When RuFeP4 (110) (P2/m) (film 9.7 angstroms in thickness) is calculated with r2SCAN meta-GGA, the mean distance to the nearest neighbour is 2.218 Å, the distance between the film's outermost nuclei is 8.027 Å and the shortest distance between two atoms is 2.139 Å.

We ran DFT (PBEsol) on the (11-20) surface of CsGeSbBr6 (P312) (7.2 Å film) and found that its mean distance to the nearest neighbour is 2.702 Å, its distance between the film's outermost nuclei is 6.217 Å and its shortest distance between two atoms is 2.436 Å.

We ran HSE06 hybrid DFT on Pb3SnSe2Te2 (010) (Cm) (film 11.0 angstroms in thickness) and found that its mean distance to the nearest neighbour is 2.857 Å, its distance between the film's outermost nuclei is 9.122 Å and its shortest distance between two atoms is 2.691 Å.

When the (100) surface of BaCuAs (I41md) (11.0 Å film) is calculated with r2SCAN meta-GGA, the mean distance to the nearest neighbour is 2.689 Å, the distance between the film's outermost nuclei is 9.400 Å and the shortest distance between two atoms is 2.297 Å.